Relaxed structures from a DFT study of Sc(N(CH3)2)3 adsorbed on Al/Sc-terminated Al3Sc(111) precovered with 10.3 H per nm²

They can include metastable forms and reference structures, such as a clean host or a free molecule. Learned potentials proposed many of the starting structures, and made any amorphous part.

A slab (Al84C6H39N3Sc29), relaxed in rev-vdW-DF2 with the first 56 atoms held:
161
Lattice="15.3199 0 0 -7.66 13.2674 0 0 0 30" pbc="T T F"
Sc 0 0 6
Al 7.66 0 6
Al 2.736 0.948 6
Al 10.396 0.948 6
Sc 5.471 1.895 6
Al 13.131 1.895 6
Al 0.547 2.843 6
Al 8.207 2.843 6
Al 3.283 3.791 6
Sc 10.943 3.791 6
Al -1.641 4.738 6
Al 6.019 4.738 6
Sc 1.094 5.686 6
Al 8.754 5.686 6
Al -3.83 6.634 6
Al 3.83 6.634 6
Al -1.094 7.581 6
Sc 6.566 7.581 6
Al 1.641 8.529 6
Al 9.301 8.529 6
Sc -3.283 9.477 6
Al 4.377 9.477 6
Al -0.547 10.424 6
Al 7.113 10.424 6
Al -5.471 11.372 6
Sc 2.189 11.372 6
Al -2.736 12.32 6
Al 4.924 12.32 6
Al 6.019 0.316 8.364
Al 13.678 0.316 8.364
Al 1.094 1.264 8.364
Sc 8.754 1.264 8.364
Al 3.83 2.211 8.364
Al 11.49 2.211 8.364
Sc -1.094 3.159 8.364
Al 6.566 3.159 8.364
Al 1.641 4.107 8.364
Al 9.301 4.107 8.364
Sc 4.377 5.054 8.364
Al 12.037 5.054 8.364
Al -0.547 6.002 8.364
Al 7.113 6.002 8.364
Al 2.189 6.95 8.364
Sc 9.848 6.95 8.364
Al -2.736 7.897 8.364
Al 4.924 7.897 8.364
Sc 0 8.845 8.364
Al 7.66 8.845 8.364
Al -4.924 9.793 8.364
Al 2.736 9.793 8.364
Al -2.189 10.74 8.364
Sc 5.471 10.74 8.364
Al 0.547 11.688 8.364
Al 8.207 11.688 8.364
Sc -4.377 12.636 8.364
Al 3.283 12.636 8.364
Al 4.385 0.644 10.726
Sc 12.018 0.638 10.714
Al 7.097 1.589 10.728
Al 9.866 2.539 10.732
Sc 2.195 2.561 10.704
Al 4.937 3.461 10.725
Al 0.009 4.432 10.744
Sc 7.668 4.417 10.743
Al 10.407 5.34 10.738
Al 2.705 5.383 10.739
Sc -2.176 6.289 10.713
Al 5.464 6.314 10.734
Al 8.172 7.253 10.718
Sc 3.263 8.221 10.741
Al 6.009 9.128 10.721
Al 1.096 10.116 10.731
Sc 8.747 10.098 10.743
Al 3.799 11.058 10.735
Sc -1.072 12.013 10.699
Al 1.645 12.934 10.749
Al -0.524 1.519 10.82
Al 12.582 3.462 10.757
Al 0.539 7.261 10.755
Al -1.704 9.168 10.831
Al -3.803 11.025 10.772
Al -6.049 12.977 10.775
Al -4.345 8.238 10.852
Al 6.588 12.035 10.854
Al -5.339 11.529 12.949
Al 2.745 0.979 13.027
Al -2.717 12.337 13.029
Al 7.665 0.019 13.095
Al 10.366 0.952 13.112
Al 13.17 1.839 13.11
Sc 5.488 1.919 13.119
Al 0.515 2.814 13.113
Al 8.231 2.785 13.139
Al 3.302 3.823 13.114
Sc 10.944 3.758 13.139
Al -1.626 4.69 13.117
Al 5.966 4.73 13.12
Sc 1.081 5.684 13.145
Al 8.783 5.699 13.12
Al 3.809 6.601 13.113
Al 11.504 6.601 13.059
Sc 6.513 7.524 13.103
Al -1.154 7.594 13.105
Al 9.232 8.408 13.101
Al 1.553 8.544 13.139
Al 4.374 9.499 13.117
Al 7.002 10.339 13.097
Al -0.58 10.389 13.101
Sc 2.153 11.366 13.137
Al 4.889 12.321 13.058
Sc -3.481 9.563 13.769
Sc -7.55 13.084 13.776
H 6.018 0.191 14.13
H 1.251 1.484 14.118
H 3.706 2.217 14.137
H 1.723 3.979 14.148
H 7.66 8.855 14.095
H -1.974 10.901 14.127
H 13.416 0.223 14.192
H 11.566 2.065 14.159
H 6.683 3.258 14.155
H 9.174 4.169 14.17
H 12.185 5.066 14.151
H 7.09 5.827 14.152
H -0.702 5.972 14.164
H 2.231 7.089 14.155
H -2.763 7.632 14.191
H 4.75 7.867 14.157
H 2.78 9.665 14.164
H 0.425 11.845 14.166
H 3.27 12.785 14.151
H 10.016 8.927 14.502
H 7.4 11.191 14.499
Sc -6.062 10.69 15.657
H 2.714 0.42 15.928
N -3.899 10.203 15.931
H -3.268 12.234 15.917
N -6.86 12.76 15.936
H 7.027 8.084 16.113
H -4.256 8.155 16.401
H 6.488 12.099 16.404
C 1.783 0.418 16.515
H 1.41 1.46 16.539
H -2.044 11.101 16.53
C -3.131 11.315 16.506
H 14.44 0.57 16.726
H -2.581 8.705 16.72
C -3.649 9.003 16.752
C 7.235 12.826 16.757
N 8.275 9.545 16.951
C 7.345 8.454 17.1
H 2.034 0.142 17.561
H -3.44 11.524 17.552
H 7.792 7.6 17.652
H 6.433 8.759 17.656
H -3.897 9.178 17.817
H 7.445 12.605 17.821
H -5.88 10.903 18.097
C 8.719 10.061 18.23
H 9.247 9.3 18.841
H 7.887 10.465 18.843

A slab (Al84C6H39N3Sc29), relaxed in rev-vdW-DF2 with the first 56 atoms held:
161
Lattice="15.3199 0 0 -7.66 13.2674 0 0 0 30" pbc="T T F"
Sc 0 0 6
Al 7.66 0 6
Al 2.736 0.948 6
Al 10.396 0.948 6
Sc 5.471 1.895 6
Al 13.131 1.895 6
Al 0.547 2.843 6
Al 8.207 2.843 6
Al 3.283 3.791 6
Sc 10.943 3.791 6
Al -1.641 4.738 6
Al 6.019 4.738 6
Sc 1.094 5.686 6
Al 8.754 5.686 6
Al -3.83 6.634 6
Al 3.83 6.634 6
Al -1.094 7.581 6
Sc 6.566 7.581 6
Al 1.641 8.529 6
Al 9.301 8.529 6
Sc -3.283 9.477 6
Al 4.377 9.477 6
Al -0.547 10.424 6
Al 7.113 10.424 6
Al -5.471 11.372 6
Sc 2.189 11.372 6
Al -2.736 12.32 6
Al 4.924 12.32 6
Al 6.019 0.316 8.364
Al 13.678 0.316 8.364
Al 1.094 1.264 8.364
Sc 8.754 1.264 8.364
Al 3.83 2.211 8.364
Al 11.49 2.211 8.364
Sc -1.094 3.159 8.364
Al 6.566 3.159 8.364
Al 1.641 4.107 8.364
Al 9.301 4.107 8.364
Sc 4.377 5.054 8.364
Al 12.037 5.054 8.364
Al -0.547 6.002 8.364
Al 7.113 6.002 8.364
Al 2.189 6.95 8.364
Sc 9.848 6.95 8.364
Al -2.736 7.897 8.364
Al 4.924 7.897 8.364
Sc 0 8.845 8.364
Al 7.66 8.845 8.364
Al -4.924 9.793 8.364
Al 2.736 9.793 8.364
Al -2.189 10.74 8.364
Sc 5.471 10.74 8.364
Al 0.547 11.688 8.364
Al 8.207 11.688 8.364
Sc -4.377 12.636 8.364
Al 3.283 12.636 8.364
Sc 2.222 2.559 10.643
Al 4.383 0.651 10.71
Al 7.082 1.594 10.713
Al 4.928 3.468 10.72
Al 12.556 3.467 10.724
Al 0.016 4.438 10.742
Sc 7.652 4.422 10.726
Al 10.407 5.34 10.747
Sc -2.166 6.28 10.741
Al 5.452 6.313 10.717
Al 8.185 7.24 10.708
Al 0.539 7.258 10.724
Sc 3.247 8.217 10.735
Al 6 9.124 10.716
Al 1.069 10.106 10.74
Sc 8.749 10.076 10.722
Sc -1.091 12.034 10.694
Al 1.647 12.927 10.75
Sc 12.036 0.626 10.804
Al -0.524 1.519 10.845
Al 9.857 2.518 10.76
Al 2.723 5.397 10.774
Al -4.346 8.228 10.844
Al -1.712 9.174 10.817
Al -3.824 11.031 10.792
Al 3.806 11.033 10.773
Al -6.068 12.974 10.764
Al 6.581 12.011 10.905
Al 2.687 0.987 12.979
Al 0.622 2.798 12.956
Al -5.434 11.556 12.957
Al -2.783 12.357 13.028
Al 7.649 0.041 13.099
Sc 5.46 1.92 13.105
Al 13.226 1.931 13.143
Al 8.169 2.807 13.081
Al 3.277 3.822 13.072
Al 5.926 4.744 13.132
Al 8.772 5.681 13.098
Al 11.496 6.603 13.094
Sc 6.547 7.486 13.067
Al -1.178 7.679 13.087
Al 9.234 8.388 13.08
Al 7.021 10.281 13.081
Al -0.647 10.427 13.069
Sc 2.088 11.339 13.132
Al 10.338 0.927 13.192
Sc 10.918 3.739 13.153
Al -1.64 4.643 13.158
Sc 1.031 5.697 13.155
Al 3.819 6.645 13.181
Al 1.486 8.528 13.168
Al 4.368 9.433 13.161
Al 4.812 12.205 13.167
Sc -3.529 9.586 13.755
Sc 7.538 13.048 14.007
H 5.99 0.199 14.118
H 1.202 1.445 14.055
H 3.677 2.25 14.099
H 6.615 3.293 14.139
H 1.708 3.968 14.089
H 9.128 4.134 14.137
H 12.055 5.15 14.146
H 7.15 5.824 14.124
H 7.676 8.798 14.052
H -2.054 10.96 14.095
H 0.339 11.761 14.144
H 2.227 7.043 14.152
H -2.771 7.676 14.185
H 2.545 9.614 14.175
H 3.151 12.717 14.185
H 10.958 2.072 14.348
H -0.619 5.387 14.349
H 14.003 1.356 14.543
H 9.982 8.953 14.484
H 7.453 11.071 14.527
H 5.683 12.48 14.565
Sc -6.066 10.658 15.694
H 2.672 0.394 15.859
N -3.904 10.161 15.939
H 6.712 8.35 15.993
H -3.265 12.191 15.973
N -6.882 12.71 16.051
H -4.284 8.109 16.376
C 1.794 0.392 16.525
H -2.036 11.036 16.536
C -3.122 11.255 16.533
H 1.41 1.431 16.566
H -2.593 8.624 16.668
C -3.654 8.94 16.73
H 6.544 11.995 16.713
N 8.2 9.502 16.919
H 14.478 0.472 17.012
C 7.111 8.56 16.998
C 7.3 12.742 16.992
H 7.424 7.595 17.449
H 2.14 0.136 17.549
H 6.273 8.95 17.613
H -3.415 11.435 17.59
H -3.875 9.098 17.804
H 7.628 12.524 18.028
H -5.798 10.621 18.147
C 8.719 9.85 18.226
H 9.177 8.988 18.754
H 7.942 10.28 18.892

A slab (Al84C6H39N3Sc29), relaxed in rev-vdW-DF2 with the first 56 atoms held:
161
Lattice="15.3199 0 0 -7.66 13.2674 0 0 0 30" pbc="T T F"
Sc 0 0 6
Al 7.66 0 6
Al 2.736 0.948 6
Al 10.396 0.948 6
Sc 5.471 1.895 6
Al 13.131 1.895 6
Al 0.547 2.843 6
Al 8.207 2.843 6
Al 3.283 3.791 6
Sc 10.943 3.791 6
Al -1.641 4.738 6
Al 6.019 4.738 6
Sc 1.094 5.686 6
Al 8.754 5.686 6
Al -3.83 6.634 6
Al 3.83 6.634 6
Al -1.094 7.581 6
Sc 6.566 7.581 6
Al 1.641 8.529 6
Al 9.301 8.529 6
Sc -3.283 9.477 6
Al 4.377 9.477 6
Al -0.547 10.424 6
Al 7.113 10.424 6
Al -5.471 11.372 6
Sc 2.189 11.372 6
Al -2.736 12.32 6
Al 4.924 12.32 6
Al 6.019 0.316 8.364
Al 13.678 0.316 8.364
Al 1.094 1.264 8.364
Sc 8.754 1.264 8.364
Al 3.83 2.211 8.364
Al 11.49 2.211 8.364
Sc -1.094 3.159 8.364
Al 6.566 3.159 8.364
Al 1.641 4.107 8.364
Al 9.301 4.107 8.364
Sc 4.377 5.054 8.364
Al 12.037 5.054 8.364
Al -0.547 6.002 8.364
Al 7.113 6.002 8.364
Al 2.189 6.95 8.364
Sc 9.848 6.95 8.364
Al -2.736 7.897 8.364
Al 4.924 7.897 8.364
Sc 0 8.845 8.364
Al 7.66 8.845 8.364
Al -4.924 9.793 8.364
Al 2.736 9.793 8.364
Al -2.189 10.74 8.364
Sc 5.471 10.74 8.364
Al 0.547 11.688 8.364
Al 8.207 11.688 8.364
Sc -4.377 12.636 8.364
Al 3.283 12.636 8.364
Sc 12.042 0.646 10.742
Al -0.542 1.565 10.727
Sc 2.173 2.545 10.7
Al 9.873 2.555 10.733
Al 12.569 3.488 10.736
Al 0.018 4.436 10.747
Sc 7.683 4.45 10.714
Al 2.731 5.369 10.732
Sc -2.179 6.305 10.711
Al 0.564 7.242 10.734
Al 8.195 7.27 10.742
Sc 3.291 8.197 10.741
Al 6.028 9.131 10.74
Al 1.133 10.119 10.721
Sc 8.726 10.101 10.701
Al 3.838 11.054 10.735
Sc -1.078 12.005 10.744
Al 6.576 12.023 10.725
Al 1.675 12.931 10.72
Al -6.027 12.956 10.726
Al 4.392 0.668 10.771
Al 4.953 3.42 10.83
Al 10.412 5.377 10.757
Al 5.484 6.311 10.753
Al -4.335 8.265 10.814
Al -3.831 11.021 10.774
Al 7.077 1.597 10.853
Al -1.68 9.168 10.857
Al 2.717 0.965 13.028
Al -5.5 11.37 13.025
Al -2.937 12.362 12.953
Sc 15.294 0.012 13.116
Al 10.37 0.972 13.12
Al 13.174 1.948 13.139
Al 0.527 2.844 13.097
Al 8.235 2.878 13.06
Al 3.336 3.788 13.105
Sc 10.974 3.814 13.139
Al -1.626 4.722 13.109
Al 6.037 4.688 13.107
Sc 1.122 5.665 13.134
Al 8.795 5.73 13.116
Al 3.865 6.559 13.138
Al -3.798 6.704 13.106
Al -1.075 7.556 13.059
Sc 6.577 7.578 13.144
Al 1.625 8.521 13.118
Al 9.348 8.527 13.108
Al 4.423 9.482 13.12
Al -0.414 10.382 13.099
Al 7.079 10.432 13.109
Sc 2.269 11.359 13.104
Al 4.961 12.287 13.12
Al 0.139 13.265 13.095
Sc 5.502 1.691 13.763
Sc -3.174 9.674 13.784
H 1.205 1.336 14.13
H 3.592 2.328 14.131
H 7.736 8.986 14.144
H -5.19 9.82 14.121
H 8.277 11.589 14.132
H 0.547 11.696 14.102
H 3.439 12.723 14.148
H 13.538 0.367 14.161
H 11.525 2.082 14.164
H 6.823 3.27 14.192
H 1.584 3.93 14.159
H 9.231 4.254 14.16
H 12.137 5.197 14.152
H -0.664 5.933 14.152
H 7.222 5.89 14.158
H 2.278 7.061 14.164
H -2.517 7.725 14.191
H 4.79 7.878 14.16
H 2.857 9.663 14.158
H 6.965 0.43 14.495
H -1.346 10.297 14.505
Sc -1.841 12.162 15.658
H 3.089 0.557 15.926
N 5.167 1.014 15.93
N -3.239 10.44 15.938
H -4.993 11.643 15.924
H 1.516 11.452 16.113
H 7.125 1.72 16.394
H -1.689 9.056 16.411
C 3.823 1.132 16.512
H 3.471 2.182 16.537
H -5.252 9.997 16.542
C -4.531 10.838 16.515
C 6.088 1.827 16.747
H 5.819 2.903 16.715
H -3.343 8.449 16.735
C -2.69 9.346 16.762
N -0.361 11.864 16.951
C 1.04 11.56 17.1
H 3.798 0.76 17.558
H -4.416 11.196 17.56
H 1.203 10.614 17.658
H 1.581 12.359 17.651
H 6.062 1.526 17.813
H -2.602 9.641 17.826
H -2.111 12.237 18.098
C -1.026 12.011 18.23
H -0.979 11.09 18.848
H -0.612 12.844 18.837

A slab (Al84C6H39N3Sc29), relaxed in rev-vdW-DF2 with the first 56 atoms held:
161
Lattice="15.3199 0 0 -7.66 13.2674 0 0 0 30" pbc="T T F"
Sc 0 0 6
Al 7.66 0 6
Al 2.736 0.948 6
Al 10.396 0.948 6
Sc 5.471 1.895 6
Al 13.131 1.895 6
Al 0.547 2.843 6
Al 8.207 2.843 6
Al 3.283 3.791 6
Sc 10.943 3.791 6
Al -1.641 4.738 6
Al 6.019 4.738 6
Sc 1.094 5.686 6
Al 8.754 5.686 6
Al -3.83 6.634 6
Al 3.83 6.634 6
Al -1.094 7.581 6
Sc 6.566 7.581 6
Al 1.641 8.529 6
Al 9.301 8.529 6
Sc -3.283 9.477 6
Al 4.377 9.477 6
Al -0.547 10.424 6
Al 7.113 10.424 6
Al -5.471 11.372 6
Sc 2.189 11.372 6
Al -2.736 12.32 6
Al 4.924 12.32 6
Al 6.019 0.316 8.364
Al 13.678 0.316 8.364
Al 1.094 1.264 8.364
Sc 8.754 1.264 8.364
Al 3.83 2.211 8.364
Al 11.49 2.211 8.364
Sc -1.094 3.159 8.364
Al 6.566 3.159 8.364
Al 1.641 4.107 8.364
Al 9.301 4.107 8.364
Sc 4.377 5.054 8.364
Al 12.037 5.054 8.364
Al -0.547 6.002 8.364
Al 7.113 6.002 8.364
Al 2.189 6.95 8.364
Sc 9.848 6.95 8.364
Al -2.736 7.897 8.364
Al 4.924 7.897 8.364
Sc 0 8.845 8.364
Al 7.66 8.845 8.364
Al -4.924 9.793 8.364
Al 2.736 9.793 8.364
Al -2.189 10.74 8.364
Sc 5.471 10.74 8.364
Al 0.547 11.688 8.364
Al 8.207 11.688 8.364
Sc -4.377 12.636 8.364
Al 3.283 12.636 8.364
Al 4.385 0.642 10.713
Sc 12.045 0.626 10.74
Al 7.095 1.582 10.72
Sc 2.201 2.533 10.702
Al 9.872 2.534 10.728
Al 4.933 3.446 10.704
Sc 7.676 4.401 10.703
Al 10.402 5.349 10.741
Al 2.694 5.367 10.737
Al 0.553 7.242 10.733
Al 8.135 7.245 10.71
Al 1.111 10.13 10.728
Sc 8.735 10.091 10.67
Al 3.814 11.066 10.719
Sc -1.075 12.039 10.661
Al 1.662 12.941 10.733
Al -0.525 1.514 10.803
Al 12.577 3.474 10.753
Al -0.014 4.414 10.775
Sc -2.189 6.321 10.803
Al 5.449 6.295 10.774
Sc 3.278 8.212 10.787
Al 6.009 9.173 10.767
Al -3.807 11.009 10.766
Al 6.585 12.005 10.811
Al -6.044 12.944 10.783
Al -4.39 8.231 10.923
Al -1.695 9.184 10.863
Al -5.366 11.44 12.945
Al 2.777 0.923 13.047
Al 6.01 4.679 13.035
Al -0.59 10.5 12.99
Al -2.725 12.293 13.002
Al 7.664 0.033 13.073
Al 10.362 0.947 13.119
Sc 5.476 1.897 13.107
Al 13.19 1.882 13.143
Al 0.557 2.772 13.082
Al 8.219 2.799 13.103
Sc 10.927 3.726 13.128
Al 3.309 3.821 13.088
Al 8.747 5.713 13.076
Al 11.412 6.543 13.147
Al -1.095 7.674 13.143
Al 9.116 8.497 13.073
Al 4.28 9.535 13.08
Sc 2.173 11.4 13.139
Al 4.942 12.262 13.114
Al -1.656 4.668 13.198
Sc 1.044 5.649 13.158
Al 3.747 6.58 13.159
Sc 6.395 7.547 13.202
Al 1.503 8.541 13.166
Al 7.148 10.404 13.194
Sc -7.586 13.17 13.597
Sc -3.475 9.373 13.988
H 6.085 0.195 14.104
H 1.326 1.441 14.112
H 3.711 2.227 14.132
H 6.68 3.239 14.128
H 1.663 3.919 14.118
H 9.137 4.116 14.133
H 7.079 5.797 14.086
H 5.734 9.25 14.07
H -2.032 10.906 14.083
H 0.392 11.786 14.119
H 13.432 0.353 14.173
H 11.518 2.04 14.152
H 12.124 4.981 14.181
H 2.185 7.036 14.162
H 2.561 9.664 14.201
H 3.254 12.821 14.173
H -0.611 5.432 14.357
H 4.839 6.992 14.398
H -3.796 7.453 14.541
H -1.747 8.399 14.54
H 9.882 8.989 14.488
Sc 9.137 10.64 15.611
H 7.327 7.742 15.703
N -7.13 12.655 15.801
H -3.348 12.179 15.88
H 2.458 0.277 15.987
N -4.016 10.164 16.029
H 6.218 11.933 16.139
C 1.486 0.256 16.506
C -3.251 11.308 16.547
H 14.115 0.383 16.581
H 1.132 1.304 16.572
H -2.171 11.081 16.638
C 6.932 12.65 16.572
H -4.47 8.182 16.666
C 7.343 8.155 16.728
N 8.106 9.375 16.754
H -2.801 8.711 17.042
C -3.857 9.04 16.975
H 6.292 8.299 17.055
H 7.786 7.37 17.378
H -3.603 11.606 17.557
H 7.101 12.368 17.629
H -6.002 13.183 17.551
H -4.168 9.329 17.999
C 8.284 9.879 18.099
H 8.919 10.795 18.103
H 7.329 10.168 18.586
H 8.793 9.15 18.764

A slab (Al84C6H39N3Sc29), relaxed in rev-vdW-DF2 with the first 56 atoms held:
161
Lattice="15.3199 0 0 -7.66 13.2674 0 0 0 30" pbc="T T F"
Sc 0 0 6
Al 7.66 0 6
Al 2.736 0.948 6
Al 10.396 0.948 6
Sc 5.471 1.895 6
Al 13.131 1.895 6
Al 0.547 2.843 6
Al 8.207 2.843 6
Al 3.283 3.791 6
Sc 10.943 3.791 6
Al -1.641 4.738 6
Al 6.019 4.738 6
Sc 1.094 5.686 6
Al 8.754 5.686 6
Al -3.83 6.634 6
Al 3.83 6.634 6
Al -1.094 7.581 6
Sc 6.566 7.581 6
Al 1.641 8.529 6
Al 9.301 8.529 6
Sc -3.283 9.477 6
Al 4.377 9.477 6
Al -0.547 10.424 6
Al 7.113 10.424 6
Al -5.471 11.372 6
Sc 2.189 11.372 6
Al -2.736 12.32 6
Al 4.924 12.32 6
Al 6.019 0.316 8.364
Al 13.678 0.316 8.364
Al 1.094 1.264 8.364
Sc 8.754 1.264 8.364
Al 3.83 2.211 8.364
Al 11.49 2.211 8.364
Sc -1.094 3.159 8.364
Al 6.566 3.159 8.364
Al 1.641 4.107 8.364
Al 9.301 4.107 8.364
Sc 4.377 5.054 8.364
Al 12.037 5.054 8.364
Al -0.547 6.002 8.364
Al 7.113 6.002 8.364
Al 2.189 6.95 8.364
Sc 9.848 6.95 8.364
Al -2.736 7.897 8.364
Al 4.924 7.897 8.364
Sc 0 8.845 8.364
Al 7.66 8.845 8.364
Al -4.924 9.793 8.364
Al 2.736 9.793 8.364
Al -2.189 10.74 8.364
Sc 5.471 10.74 8.364
Al 0.547 11.688 8.364
Al 8.207 11.688 8.364
Sc -4.377 12.636 8.364
Al 3.283 12.636 8.364
Sc 12.05 0.633 10.74
Al 4.383 0.652 10.738
Al -0.529 1.554 10.72
Al 7.095 1.582 10.749
Sc 2.178 2.528 10.749
Al 9.861 2.541 10.731
Al 4.924 3.458 10.746
Al 0.003 4.431 10.748
Sc 7.661 4.418 10.732
Al 2.706 5.37 10.739
Al 10.403 5.359 10.737
Sc -2.187 6.336 10.726
Al 5.484 6.327 10.735
Al 0.555 7.258 10.746
Al 8.193 7.261 10.737
Al -4.359 8.231 10.734
Sc 3.291 8.207 10.724
Al 6.031 9.132 10.723
Al -1.652 9.173 10.742
Sc 8.765 10.097 10.705
Al -3.824 11.044 10.745
Sc -1.109 12.008 10.724
Al 12.575 3.482 10.756
Al 1.119 10.14 10.809
Al 3.777 11.055 10.777
Al 6.582 12.001 10.759
Al 1.655 12.918 10.822
Al -6.042 12.953 10.759
Al 7.131 10.383 13.038
Al 7.646 0.021 13.095
Al 2.724 0.912 13.138
Al 10.332 1.033 13.112
Sc 5.447 1.904 13.141
Al 13.137 1.984 13.077
Al 8.2 2.829 13.122
Al 3.296 3.822 13.136
Sc 10.916 3.838 13.135
Al -1.646 4.747 13.096
Al 5.979 4.745 13.108
Sc 1.091 5.682 13.143
Al 8.765 5.721 13.117
Al 3.838 6.59 13.121
Al 11.452 6.66 13.115
Al -1.081 7.609 13.118
Sc 6.56 7.564 13.124
Al 1.596 8.535 13.109
Al 9.311 8.508 13.098
Sc -3.287 9.487 13.139
Al 4.432 9.518 13.106
Al -0.541 10.405 13.124
Al -5.479 11.385 13.095
Al -2.791 12.341 13.117
Al 4.945 12.271 13.052
Al 0.468 2.841 13.163
Sc 7.619 13.259 13.184
Sc 2.22 11.394 13.592
H 11.561 2.157 14.084
H 12.128 5.187 14.148
H 2.279 7.062 14.145
H 4.782 7.895 14.145
H 7.778 8.916 14.136
H 2.821 9.506 14.074
H 8.231 11.52 14.137
H 0.26 11.746 14.142
H 3.361 12.994 14.137
H 6.041 0.196 14.157
H 1.2 1.338 14.194
H 3.685 2.301 14.179
H 6.656 3.266 14.161
H 1.626 3.954 14.17
H 9.148 4.191 14.166
H 7.164 5.872 14.156
H -0.69 6.043 14.163
H -2.702 7.772 14.158
H -5.066 9.847 14.152
H -2.157 10.894 14.157
H 5.857 12.794 14.472
H 9.146 0.107 15.949
N 2.388 11.444 15.858
H 5.255 9.673 15.996
Sc 4.355 12.462 16.06
H 13.626 2.473 16.18
H 2.981 9.432 16.245
H 11.224 3.047 16.266
H 1.246 9.751 16.503
H 0.448 12.058 16.536
C 1.495 12.422 16.503
H 14.143 0.829 16.636
C 2.264 10.181 16.606
N 12.042 1.128 16.662
H 6.871 9.768 16.727
H 10.054 1.823 16.828
C 13.398 1.615 16.853
C 11.089 2.173 16.947
C 5.793 9.968 16.915
N 5.545 11.355 17.244
H 1.794 12.63 17.553
H 5.47 9.277 17.723
H 2.45 10.336 17.686
H 13.575 1.963 17.892
H 11.201 2.564 17.98
H 7.37 11.645 18.302
C 6.272 11.747 18.434
H 6.057 12.792 18.701
H 5.996 11.117 19.305

A slab (Al84H21Sc28), relaxed in rev-vdW-DF2 with the first 56 atoms held:
133
Lattice="15.3199 0 0 -7.66 13.2674 0 0 0 30" pbc="T T F"
Sc 0 0 6
Al 7.66 0 6
Al 2.736 0.948 6
Al 10.396 0.948 6
Sc 5.471 1.895 6
Al 13.131 1.895 6
Al 0.547 2.843 6
Al 8.207 2.843 6
Al 3.283 3.791 6
Sc 10.943 3.791 6
Al -1.641 4.738 6
Al 6.019 4.738 6
Sc 1.094 5.686 6
Al 8.754 5.686 6
Al -3.83 6.634 6
Al 3.83 6.634 6
Al -1.094 7.581 6
Sc 6.566 7.581 6
Al 1.641 8.529 6
Al 9.301 8.529 6
Sc -3.283 9.477 6
Al 4.377 9.477 6
Al -0.547 10.424 6
Al 7.113 10.424 6
Al -5.471 11.372 6
Sc 2.189 11.372 6
Al -2.736 12.32 6
Al 4.924 12.32 6
Al 6.019 0.316 8.364
Al 13.678 0.316 8.364
Al 1.094 1.264 8.364
Sc 8.754 1.264 8.364
Al 3.83 2.211 8.364
Al 11.49 2.211 8.364
Sc -1.094 3.159 8.364
Al 6.566 3.159 8.364
Al 1.641 4.107 8.364
Al 9.301 4.107 8.364
Sc 4.377 5.054 8.364
Al 12.037 5.054 8.364
Al -0.547 6.002 8.364
Al 7.113 6.002 8.364
Al 2.189 6.95 8.364
Sc 9.848 6.95 8.364
Al -2.736 7.897 8.364
Al 4.924 7.897 8.364
Sc 0 8.845 8.364
Al 7.66 8.845 8.364
Al -4.924 9.793 8.364
Al 2.736 9.793 8.364
Al -2.189 10.74 8.364
Sc 5.471 10.74 8.364
Al 0.547 11.688 8.364
Al 8.207 11.688 8.364
Sc -4.377 12.636 8.364
Al 3.283 12.636 8.364
Al 4.384 0.635 10.735
Sc 12.052 0.633 10.737
Al -0.541 1.577 10.741
Al 7.094 1.578 10.733
Sc 2.194 2.52 10.741
Al 9.87 2.541 10.726
Al 4.932 3.439 10.718
Al 12.57 3.491 10.744
Al 0.004 4.437 10.747
Sc 7.673 4.408 10.708
Al 2.717 5.366 10.732
Al 10.395 5.352 10.727
Al 0.567 7.247 10.74
Al 8.162 7.264 10.729
Al 1.124 10.132 10.72
Sc 8.734 10.116 10.714
Al 3.816 11.072 10.72
Sc -1.084 12.026 10.682
Al 6.572 12.008 10.749
Al -6.033 12.948 10.739
Al 1.665 12.943 10.733
Sc -2.201 6.349 10.782
Al 5.468 6.305 10.77
Al -4.421 8.214 10.817
Sc 3.301 8.213 10.769
Al -1.657 9.174 10.79
Al 6.027 9.179 10.76
Al -3.839 11.022 10.814
Al 6.023 4.684 13.049
Al -0.525 10.484 13.011
Sc -0.003 0.041 13.14
Al 7.672 0.024 13.074
Al 2.759 0.867 13.145
Al 10.361 0.954 13.117
Sc 5.464 1.883 13.126
Al 13.156 1.921 13.119
Al 0.52 2.849 13.114
Al 8.222 2.807 13.104
Al 3.333 3.829 13.114
Sc 10.927 3.76 13.138
Sc 1.102 5.662 13.141
Al 8.762 5.724 13.097
Al 11.426 6.545 13.11
Al 3.797 6.591 13.149
Al -1.014 7.566 13.141
Al 1.567 8.547 13.138
Al 9.188 8.541 13.142
Al 4.321 9.545 13.074
Sc 2.2 11.399 13.141
Al -2.736 12.302 13.058
Al 4.962 12.275 13.112
Al -1.631 4.684 13.152
Sc 6.463 7.574 13.192
Al 7.199 10.481 13.235
Al -5.469 11.394 13.189
Sc -3.247 9.338 13.277
H 5.892 9.33 14.047
H 6.095 0.179 14.124
H 1.179 1.403 14.139
H 11.564 2.072 14.145
H 6.694 3.228 14.133
H 1.669 3.939 14.146
H 9.139 4.119 14.142
H 7.099 5.819 14.101
H 2.237 7.058 14.148
H -2.101 10.882 14.101
H 0.406 11.752 14.13
H 13.552 0.42 14.153
H 3.68 2.188 14.154
H 12.143 5.059 14.173
H -0.655 5.907 14.18
H 2.704 9.675 14.18
H -5.018 9.919 14.171
H 3.321 12.814 14.158
H -3.959 7.744 14.31
H 4.867 7.098 14.378
H -1.801 8.411 14.382
